{"compound": "Ge7Si5", "space_group": "Pm", "system": "neutral Ge-on-Si antisite (site 1 of 5), 24-atom cell, Ge-rich", "method": "PET-MAD-S 1.6 (machine-learned potential)", "defect formation enthalpy ΔH_f [eV]": 0.00}
{"compound": "CaIrInGa₂Al", "space_group": "Pmma", "method": "r2SCAN+SOC", "E_form [eV/atom]": -0.55}
{"compound": "In₂Ga₂SSe₃", "space_group": "Pm", "system": "freestanding sheet, 2-layer stack", "method": "HSEsol", "calculated electronic band gap [eV]": 2.00}
{"compound": "Ca₂WO₅", "space_group": "C2", "method": "PBEsol", "effective mass of electrons [m0]": 2.45}
{"compound": "CsRb3F8", "space_group": "Immm", "method": "r2SCAN+SOC", "remark": "doubtful: the average over energy may be far from the value at the Fermi level itself, and can even change the other way", "density of states N(E) averaged over approximately E_F ± 0.4 eV [states/eV per atom]": 0.783}
{"compound": "La₁₀Ge₃As₃", "space_group": "P6̄2m", "system": "substitutional Ga impurity at the Ge site, 1 of 6 replaced", "method": "rev-vdW-DF2", "density of states N(E) averaged over approximately E_F ± 0.4 eV [states/eV per atom]": 0.955}
{"compound": "Ga₈Se₅S₃", "space_group": "P3m1", "system": "neutral vacancy on the Se sublattice (site 2 of 5), supercell size: 48 atoms", "method": "r2SCAN+D3(BJ)", "calculated largest eigenvalue gap in the neighborhood of the Fermi level [eV]": 0.791, "calculated gap between the highest occupied and lowest unoccupied levels [eV]": 0.791}
{"compound": "Y₅RuIr₄", "space_group": "P4/mmm", "system": "(101) surface, 13.3 Å thick film", "method": "LDA", "remark": "doubtful", "density of states N(E) averaged over approximately E_F ± 0.2 eV [states/eV per atom]": 0.519}
{"compound": "wurtzite MgSe", "space_group": "P63mc", "system": "S substituting for Se, 4.17% S", "experimental value": "undoped MgSe (zincblende, F-43m): band gap 4.0 eV", "method": "HSE06", "calculated largest eigenvalue gap in the neighborhood of the Fermi level [eV]": 3.636, "calculated gap between the highest occupied and lowest unoccupied levels [eV]": 3.636}
{"compound": "Cr₄ZnC₂P", "space_group": "P6̄m2", "system": "(112̄0) surface, 5.7 Å thick film", "method": "r2SCAN", "remark": "doubtful: it includes the strain energy of another functional's geometry", "surface energy σ [J/m2]": 1.79}
{"compound": "Hf₂ZrTaFe₈", "space_group": "P3m1", "method": "HSE06", "density of states N(E) averaged over approximately E_F ± 0.4 eV [states/eV per atom]": 0.325, "electron spin polarization in an energy window around E_F [%]": 41.20, "maximum local spin moment [Bohr magnetons]": 3.031}
{"compound": "NbCo₂", "space_group": "P6₃/mmc", "system": "(101̄0) surface, 8.2 Å thick film", "method": "HSE06", "density of states N(E) averaged over approximately E_F ± 0.2 eV [states/eV per atom]": 0.344, "electron spin polarization in an energy window around E_F [%]": 8.16, "maximum local spin moment [Bohr magnetons]": 2.070}
{"compound": "SrZn₂As₂", "system": "slab model of the (100) surface, thickness ≈ 8 Å, indices referred to the ordered cell, Bi substituted for the outermost As", "method": "SG4", "density of states N(E) averaged over approximately E_F ± 0.2 eV [states/eV per atom]": 0.419}
{"compound": "NiGa₂O₄", "space_group": "I4₁/amd", "system": "substitutional Pb impurity at the Ga site, 1 of 8 replaced", "method": "BEEF-vdW", "density of states N(E) averaged over approximately E_F ± 0.4 eV [states/eV per atom]": 0.289, "electron spin polarization in an energy window around E_F [%]": -93.13, "net spin magnetic moment per cell [Bohr magnetons]": 7.04, "maximum local spin moment [Bohr magnetons]": 1.511}
{"compound": "BaSnO2", "space_group": "Pmmn", "method": "r2SCAN+D3(BJ)", "V/N [Å3/atom]": 23.8}
{"compound": "Ba₂Pd₄GaSb₃", "space_group": "P4̄m2", "system": "neutral Ga-on-Pd antisite defect (site 2 of 3), supercell size: 30 atoms", "method": "r2SCAN", "mean outward relaxation of the nearest neighbours around the defect [Å]": 0.043, "maximum host-atom displacement [Å]": 0.074}
{"compound": "SnCr₂Te₄", "space_group": "I4₁/amd", "system": "neutral vacancy on the Te sublattice, 28 atoms per supercell, pure elements as reference", "method": "r2SCAN+rVV10", "remark": "doubtful: it includes the strain energy of another functional's geometry", "defect formation enthalpy ΔH_f [eV]": 1.43}
{"compound": "rock-salt ScN", "space_group": "Fm3̄m", "method": "PBEsol", "density of states N(E) averaged over approximately E_F ± 0.4 eV [states/eV per atom]": 0.040}
{"compound": "YNb₂Ru₃", "space_group": "P4/mmm", "system": "(110) surface, 6.7 Å thick film", "method": "r2SCAN+SOC", "density of states N(E) averaged over approximately E_F ± 0.2 eV [states/eV per atom]": 0.841}
{"compound": "Ta₃Cu", "space_group": "Pm3̄n", "system": "neutral vacancy on the Cu sublattice, 32-site supercell, μ_Ta at the Ta-rich limit", "method": "r2SCAN", "defect formation enthalpy ΔH_f [eV]": 3.50}
{"compound": "Hf3VCN3", "space_group": "Amm2", "system": "neutral V-on-Hf antisite (next to 1 C and 5 N), 32-atom cell, from the pure elements", "method": "r2SCAN", "remark": "doubtful", "defect formation enthalpy ΔH_f [eV]": 1.56}
{"compound": "Sn8Ge2S9Se", "space_group": "P1", "system": "neutral Sn vacancy (site 3 of 8), 40-atom cell, from the pure elements", "method": "PBEsol", "defect formation enthalpy ΔH_f [eV]": 0.78}
{"compound": "Y₂Co₄Si₃P", "space_group": "P4mm", "method": "HISS", "density of states N(E) averaged over approximately E_F ± 0.4 eV [states/eV per atom]": 0.265, "maximum local spin moment [Bohr magnetons]": 0.907}
{"compound": "K₂TlPO₄", "space_group": "Imm2", "system": "(100) surface, 5.7 Å thick film", "method": "r2SCAN+D4", "surface energy σ [J/m2]": 0.42}